Simulation summary

## Ba$_6$V$_3$SbO$_{16}$ in R3m
DFT (r2SCAN) results
formation enthalpy: -2.94 eV per atom